Calculated properties

- rhombohedral YSc3AlN5 in R3m, rhombohedral: MACE-MPA-0+D3(BJ) (machine-learned potential) VRH shear modulus G 143.9 GPa, modulus of elasticity (Hill average) 350.0 GPa, stiffness matrix element C11 394.8 GPa, stiffness matrix element C12 120.4 GPa, stiffness matrix element C13 94.97 GPa, stiffness matrix element C33 438.9 GPa
- trigonal Al3PAsSb in P3m1, trigonal: PET-OMat-S (machine-learned potential) VRH shear modulus G 34.66 GPa, modulus of elasticity (Hill average) 87.64 GPa, stiffness matrix element C11 110.7 GPa, stiffness matrix element C12 36.35 GPa, stiffness matrix element C13 34.53 GPa, stiffness matrix element C33 126.8 GPa
- hexagonal Mg2Pd3O8 in P63mc, hexagonal: PBEsol VRH shear modulus G 52.92 GPa, modulus of elasticity (Hill average) 140.5 GPa, stiffness matrix element C11 272.3 GPa, stiffness matrix element C12 134.1 GPa, stiffness matrix element C13 91.70 GPa
- Mg2Co3O5 in Imm2: MACE-MPA-0 (machine-learned potential) VRH shear modulus G 52.44 GPa, modulus of elasticity (Hill average) 139.8 GPa, νH 0.333, polycrystalline longitudinal elastic wave velocity vl 7.115 km s⁻¹, polycrystalline transverse sound velocity 3.557 km s⁻¹, θD from elastic constants 515.5 K
- trigonal BAl2Sb2As in P3m1, trigonal: SevenNet-l3i5 (machine-learned potential) VRH shear modulus G 16.02 GPa, modulus of elasticity (Hill average) 43.93 GPa, stiffness matrix element C11 64.99 GPa, stiffness matrix element C12 42.71 GPa, stiffness matrix element C13 50.20 GPa, stiffness matrix element C33 119.2 GPa
- tetragonal Li4CaN2 in I41/amd, tetragonal: MACE-MPA-0 (machine-learned potential) VRH shear modulus G 35.55 GPa, modulus of elasticity (Hill average) 89.23 GPa, stiffness matrix element C11 132.4 GPa, stiffness matrix element C12 15.49 GPa, stiffness matrix element C13 30.32 GPa, stiffness matrix element C33 129.8 GPa
- trigonal Sn2GeC in P3m1, trigonal: PET-OMAD-S (machine-learned potential) VRH shear modulus G 31.47 GPa, modulus of elasticity (Hill average) 82.51 GPa, stiffness matrix element C11 103.4 GPa, stiffness matrix element C12 50.02 GPa, stiffness matrix element C13 51.80 GPa, stiffness matrix element C33 150.2 GPa
- rhombohedral ZnGeN2 in R3m, rhombohedral: PET-OMat-S (machine-learned potential) VRH shear modulus G 78.08 GPa, modulus of elasticity (Hill average) 197.9 GPa, stiffness matrix element C11 265.7 GPa, stiffness matrix element C12 95.64 GPa, stiffness matrix element C13 66.72 GPa, stiffness matrix element C33 288.0 GPa
- tetragonal LaLuAl2O6 in P4/mmm, tetragonal: MACE-MPA-0 (machine-learned potential) VRH shear modulus G 123.1 GPa, modulus of elasticity (Hill average) 304.9 GPa, stiffness matrix element C11 329.8 GPa, stiffness matrix element C12 133.5 GPa, stiffness matrix element C13 119.0 GPa, stiffness matrix element C33 347.2 GPa
- orthorhombic FeIr2NbO8 in Imm2, orthorhombic: MACE-MPA-0 (machine-learned potential) VRH shear modulus G 64.76 GPa, modulus of elasticity (Hill average) 177.0 GPa, νH 0.366, polycrystalline longitudinal elastic wave velocity vl 6.170 km s⁻¹, polycrystalline transverse sound velocity 2.835 km s⁻¹, θD from elastic constants 423.1 K
- monoclinic Ru2PdNiSi8 in P2/m, monoclinic: PET-OMat-S (machine-learned potential) VRH shear modulus G 35.29 GPa, modulus of elasticity (Hill average) 98.17 GPa, νH 0.391, polycrystalline longitudinal elastic wave velocity vl 6.008 km s⁻¹, polycrystalline transverse sound velocity 2.543 km s⁻¹, θD from elastic constants 347.0 K
- Y3Sc4AlN8 in Pmmm: PET-OMat-S (machine-learned potential) VRH shear modulus G 124.8 GPa, modulus of elasticity (Hill average) 302.4 GPa
- orthorhombic ordered BiOCl0.75Br0.25 in Amm2, orthorhombic: SevenNet-0+D3(BJ) (machine-learned potential) VRH shear modulus G 25.10 GPa, modulus of elasticity (Hill average) 63.97 GPa, νH 0.274, polycrystalline longitudinal elastic wave velocity vl 3.204 km s⁻¹, polycrystalline transverse sound velocity 1.787 km s⁻¹, θD from elastic constants 221.5 K
- W in Im-3m: GFN1-xTB (tight binding) VRH shear modulus G 139.9 GPa, modulus of elasticity (Hill average) 360.5 GPa, stiffness matrix element C11 423.9 GPa, stiffness matrix element C12 213.6 GPa, stiffness matrix element C44 169.4 GPa, νH 0.288 [experiment: shear modulus = 150 GPa (soft), Young's modulus = 400 GPa (wire), C11 = 502 GPa (single crystal, 298 K), C12 = 198 GPa (bcc), C44 = 151.4 GPa (bcc, single crystal, 298 K), Poisson's ratio = 0.28 (bcc)]
- tetragonal ordered Cs0.5Na0.5NbO3 in P4/mmm, tetragonal: PBEsol VRH shear modulus G 108.5 GPa, modulus of elasticity (Hill average) 272.3 GPa, stiffness matrix element C11 335.6 GPa, stiffness matrix element C12 139.9 GPa, stiffness matrix element C13 83.38 GPa
- orthorhombic ordered In0.5Ga0.5P0.75Sb0.25 in Amm2, orthorhombic: PBEsol (remark: doubtful) VRH shear modulus G 33.66 GPa, modulus of elasticity (Hill average) 86.02 GPa, νH 0.278, empirically estimated Vickers hardness 5.083 GPa, polycrystalline longitudinal elastic wave velocity vl 4.723 km s⁻¹, polycrystalline transverse sound velocity 2.620 km s⁻¹